ZrTeS4, neutral Te-on-Zr antisite in a sheet, 36-atom cell by r2SCAN -> conduction band minimum below the vacuum level 4.8 eV
BaP2O4H4 in Ccce, neutral hydrogen self-interstitial, supercell size: 44 atoms by HSE06+D3(BJ) -> theoretical largest spacing between adjacent energy levels near the Fermi level 3.361 eV, theoretical HOMO-LUMO energy gap ΔEHL 2.124 eV, M_tot per cell 1 μ_B, largest local spin magnetic moment μ_spin 0.102 μ_B
kagome-staircase Ni3V2O8, iron replacing nickel (site 2 of 2), 1/6 substitution by SOGGA11 -> M_tot per cell 14 μ_B, largest local spin magnetic moment μ_spin 3.702 μ_B
MgGa2 in I4/mmm, (110) facet, 6.4 Å slab by r2SCAN+SOC -> vacuum work function 3.9 eV
Hf4Fe, (100) film, about 12 Å thick, with Zr for the outermost Hf by PBEsol -> density of electronic states g(E) within roughly 0.2 eV on either side of the Fermi level 1.062 states/eV per atom
ordered In0.4Ga0.6Sb in I-4m2, neutral vacant indium site, relative to the pure elements, supercell of 30 atoms by SG4 (remark: doubtful: it includes the strain energy of another functional's geometry) -> energy of formation 2.0 eV
bcc Ta, substitutional sodium dopant, 1/32 substitution by r2SCAN -> density of electronic states g(E) within roughly 0.4 eV on either side of the Fermi level 1.235 states/eV per atom
ZrSnS4 in P21, (100) facet, 12.5 Å slab by HSE12 -> ionization potential 7.3 eV
PbGeO3 in Pm-3m by vdW-DF3-opt2 -> density of electronic states g(E) within roughly 0.4 eV on either side of the Fermi level 0.225 states/eV per atom, Hill shear modulus 107.3 GPa, polycrystalline Young's modulus (Hill) 265.8 GPa, single-crystal elastic constant C11 267.2 GPa, single-crystal elastic constant C12 120.0 GPa, single-crystal elastic constant C44 138.2 GPa
InP, lutetium replacing indium, 1/16 substitution by rVV10 (remark: doubtful: it includes the strain energy of another functional's geometry) -> substitutional energy -1.4 eV
TbPd2Sn in Fm-3m by r2SCAN -> theoretical E_gap 0.0 eV
In2AlPSb2 in Cm, gallium replacing aluminum (next to 2 P and 2 Sb), 1/6 substitution by r2SCAN -> cell parameter a 14.46 Å, lattice constant b 4.362 Å, c lattice constant 12.38 Å, mean dopant–neighbour distance over the 4 closest atoms 2.587 Å, per-atom volume change ΔV/V0 0.021 %
V3Pd2 in I4/mmm, tungsten replacing vanadium (13-fold site), 1/15 substitution by r2SCAN+SOC (remark: doubtful: it includes the strain energy of another functional's geometry) -> substitutional energy 0.6 eV
Ta4Mo3Ir in Pmmm by TPSS (remark: doubtful: it includes the strain energy of another functional's geometry) -> ΔHf -0.3 eV atom⁻¹
Ta5NbRu6 in C2/m by PBEsol -> density of electronic states g(E) within roughly 0.4 eV on either side of the Fermi level 0.673 states/eV per atom
AgCuAl2Te4 in I-42m by HSE06 -> direction-averaged hole mass mh (harmonic mean) 0.297 m₀
MgCd2Zn3Se6 in P3m1, neutral Se vacancy (site 2 of 6), 36-atom cell by HSE06 -> theoretical largest spacing between adjacent energy levels near the Fermi level 2.105 eV, theoretical HOMO-LUMO energy gap ΔEHL 2.105 eV
Sc2AuAg3 in P4mm, In substituting for Au, 1 in 4 by HSE06 (remark: doubtful) -> substitutional energy 0.8 eV
ordered CaMg1.5Zn0.5 in P63/mmc, neutral nitrogen in an interstitial position, relative to the pure elements, supercell of 36 atoms by r2SCAN+D4 -> energy of formation -1.2 eV
ordered Cd0.8Hg0.2S0.8Se0.2 in R3m by Stillinger-Weber (force field) -> lowest zone-centre optic mode frequency (negative when imaginary) 41.83 1/cm
Nb3IrPt2 in P4/mmm, (110) facet, 4.0 Å slab by vdW-DF-C09 (remark: doubtful: it includes the strain energy of another functional's geometry) -> specific surface energy 3.1 J/m^2
La4In3 in R-3, (10-10) facet, 8.4 Å slab by r2SCAN -> vacuum work function 3.1 eV
Cu2MoSe4 in P-42m, sheet, 1 layer by HSEsol -> ionization potential 5.9 eV
Ca2FeO3Br in P4/nmm by rVV10 (remark: not the ground state) -> net spin moment 0.6 μ_B/atom